Simulation summary

We ran r2SCAN on ullmannite-type PdSbSe and found that its average QTAIM atomic volume of Pd is 18.6 Å^3, its average QTAIM atomic volume of Sb is 22.8 Å^3 and its average QTAIM atomic volume of Se is 23.8 Å^3.

We ran r2SCAN on FeCoPt6 (P4/mmm) and found that its average QTAIM atomic volume of Fe is 9.4 Å^3, its average QTAIM atomic volume of Co is 9.8 Å^3 and its average QTAIM atomic volume of Pt is 16.2 Å^3.

When cadmium hydroxychloride (#186) is calculated with r2SCAN+rVV10, the average QTAIM atomic volume of Cd is 15.2 Å^3, the average QTAIM atomic volume of O is 15.0 Å^3, the average QTAIM atomic volume of H is 2.2 Å^3 and the average QTAIM atomic volume of Cl is 26.4 Å^3.

We ran r2SCAN on CuAcO₃ (#221) and found that its average QTAIM atomic volume of Cu is 7.1 Å^3, its average QTAIM atomic volume of Ac is 19.4 Å^3 and its average QTAIM atomic volume of O is 11.1 Å^3.

When Au₃Pd₃Mg (#176) is calculated with r2SCAN, the average QTAIM atomic volume of Mg is 5.6 Å^3, the average QTAIM atomic volume of Pd is 17.7 Å^3 and the average QTAIM atomic volume of Au is 18.4 Å^3.

We ran r2SCAN on AlNi₃B (#194) and found that its average QTAIM atomic volume of Ni is 12.8 Å^3, its average QTAIM atomic volume of Al is 6.5 Å^3 and its average QTAIM atomic volume of B is 6.5 Å^3.

When Sr3Pt4Sn4 (I-43m) is calculated with r2SCAN, the average QTAIM atomic volume of Sr is 21.3 Å^3, the average QTAIM atomic volume of Pt is 32.8 Å^3 and the average QTAIM atomic volume of Sn is 23.0 Å^3.

We ran r2SCAN+rVV10 on BaGaAs (C2/m) and found that its average QTAIM atomic volume of Ba is 28.1 Å^3, its average QTAIM atomic volume of Ga is 22.5 Å^3 and its average QTAIM atomic volume of As is 34.1 Å^3.

When IrTi₃N (#221) is calculated with r2SCAN, the average QTAIM atomic volume of Ti is 9.4 Å^3, the average QTAIM atomic volume of Ir is 28.5 Å^3 and the average QTAIM atomic volume of N is 10.6 Å^3.

We ran r2SCAN on ZnGdCsO₃ (#63) and found that its average QTAIM atomic volume of Cs is 34.6 Å^3, its average QTAIM atomic volume of Gd is 15.0 Å^3, its average QTAIM atomic volume of Zn is 10.9 Å^3 and its average QTAIM atomic volume of O is 17.0 Å^3.

When Ir₃LaSi₇ (#167) is calculated with r2SCAN, the average QTAIM atomic volume of La is 18.0 Å^3, the average QTAIM atomic volume of Ir is 21.4 Å^3 and the average QTAIM atomic volume of Si is 13.0 Å^3.

We ran r2SCAN on CuRhY₂ (#38) and found that its average QTAIM atomic volume of Y is 16.6 Å^3, its average QTAIM atomic volume of Rh is 28.8 Å^3 and its average QTAIM atomic volume of Cu is 23.3 Å^3.

We ran r2SCAN on V₂MgAg₂BaO₈ (#147) and found that its average QTAIM atomic volume of Ag is 17.9 Å^3, its average QTAIM atomic volume of Ba is 23.8 Å^3, its average QTAIM atomic volume of Mg is 4.6 Å^3, its average QTAIM atomic volume of V is 7.2 Å^3 and its average QTAIM atomic volume of O is 13.9 Å^3.

We ran r2SCAN+rVV10 on CaSb₂S₄ (#5) and found that its average QTAIM atomic volume of Ca is 13.9 Å^3, its average QTAIM atomic volume of Sb is 23.0 Å^3 and its average QTAIM atomic volume of S is 29.3 Å^3.

When Au₄AgPtPd₂ (#123) is calculated with r2SCAN, the average QTAIM atomic volume of Pd is 15.2 Å^3, the average QTAIM atomic volume of Pt is 17.2 Å^3, the average QTAIM atomic volume of Ag is 14.9 Å^3 and the average QTAIM atomic volume of Au is 17.3 Å^3.

We ran r2SCAN on Ga₂Pt₃Sr₃ (#62) and found that its average QTAIM atomic volume of Sr is 19.7 Å^3, its average QTAIM atomic volume of Pt is 32.3 Å^3 and its average QTAIM atomic volume of Ga is 17.8 Å^3.

When GaZn₅Ca₆ (#65) is calculated with r2SCAN, the average QTAIM atomic volume of Ca is 15.3 Å^3, the average QTAIM atomic volume of Zn is 32.9 Å^3 and the average QTAIM atomic volume of Ga is 36.3 Å^3.

We ran r2SCAN on Rh₆Ti₃Hf (#11) and found that its average QTAIM atomic volume of Hf is 12.9 Å^3, its average QTAIM atomic volume of Ti is 9.1 Å^3 and its average QTAIM atomic volume of Rh is 18.2 Å^3.

When C₄H₆CdN₈S₂ (#14) is calculated with r2SCAN+rVV10, the average QTAIM atomic volume of Cd is 16.3 Å^3, the average QTAIM atomic volume of C is 8.1 Å^3, the average QTAIM atomic volume of N is 12.1 Å^3, the average QTAIM atomic volume of H is 5.9 Å^3 and the average QTAIM atomic volume of S is 25.2 Å^3.

When Ac₂SmK₃S₆ (#12) is calculated with r2SCAN+rVV10, the average QTAIM atomic volume of K is 21.6 Å^3, the average QTAIM atomic volume of Sm is 18.5 Å^3, the average QTAIM atomic volume of Ac is 24.8 Å^3 and the average QTAIM atomic volume of S is 36.6 Å^3.

We ran r2SCAN+rVV10 on Na2CaCeTe4 (P2/m) and found that its average QTAIM atomic volume of Na is 10.2 Å^3, its average QTAIM atomic volume of Ca is 14.7 Å^3, its average QTAIM atomic volume of Ce is 21.3 Å^3 and its average QTAIM atomic volume of Te is 50.0 Å^3.

We ran r2SCAN on AuLaOTe (#67) and found that its average QTAIM atomic volume of La is 20.3 Å^3, its average QTAIM atomic volume of Au is 24.0 Å^3, its average QTAIM atomic volume of O is 13.8 Å^3 and its average QTAIM atomic volume of Te is 34.7 Å^3.

When CeNaO₂ (#141) is calculated with r2SCAN+U, the average QTAIM atomic volume of Na is 8.9 Å^3, the average QTAIM atomic volume of Ce is 18.5 Å^3 and the average QTAIM atomic volume of O is 17.7 Å^3.

We ran r2SCAN on Zn₉Au₂La₃ (#71) and found that its average QTAIM atomic volume of La is 22.3 Å^3, its average QTAIM atomic volume of Au is 24.6 Å^3 and its average QTAIM atomic volume of Zn is 17.4 Å^3.

When Cs2SiTeSe2 (C2/m) is calculated with r2SCAN+rVV10, the average QTAIM atomic volume of Cs is 40.5 Å^3, the average QTAIM atomic volume of Si is 11.1 Å^3, the average QTAIM atomic volume of Te is 54.0 Å^3 and the average QTAIM atomic volume of Se is 42.5 Å^3.

When Co₄Fe₃Ge₂ (#164) is calculated with r2SCAN, the average QTAIM atomic volume of Fe is 10.7 Å^3, the average QTAIM atomic volume of Co is 11.3 Å^3 and the average QTAIM atomic volume of Ge is 13.6 Å^3.

We ran r2SCAN on RhCuCaF₆ (#102) and found that its average QTAIM atomic volume of Ca is 11.8 Å^3, its average QTAIM atomic volume of Cu is 11.2 Å^3, its average QTAIM atomic volume of Rh is 12.9 Å^3 and its average QTAIM atomic volume of F is 14.1 Å^3.

We ran r2SCAN on Sc₆PSe₅ (#12) and found that its average QTAIM atomic volume of Sc is 11.4 Å^3, its average QTAIM atomic volume of P is 27.5 Å^3 and its average QTAIM atomic volume of Se is 29.4 Å^3.

When SrRuPdSn2 (P4/nmm) is calculated with r2SCAN, the average QTAIM atomic volume of Sr is 19.3 Å^3, the average QTAIM atomic volume of Ru is 22.6 Å^3, the average QTAIM atomic volume of Pd is 25.1 Å^3 and the average QTAIM atomic volume of Sn is 23.6 Å^3.

When InCr2F6 (C2) is calculated with r2SCAN+U, the average QTAIM atomic volume of In is 31.0 Å^3, the average QTAIM atomic volume of Cr is 9.4 Å^3 and the average QTAIM atomic volume of F is 15.8 Å^3.

When In2GaBr3 (Immm) is calculated with r2SCAN+rVV10, the average QTAIM atomic volume of In is 31.0 Å^3, the average QTAIM atomic volume of Ga is 24.5 Å^3 and the average QTAIM atomic volume of Br is 37.7 Å^3.

We ran r2SCAN on AgCuBa (#187) and found that its average QTAIM atomic volume of Ba is 28.6 Å^3, its average QTAIM atomic volume of Cu is 24.0 Å^3 and its average QTAIM atomic volume of Ag is 29.2 Å^3.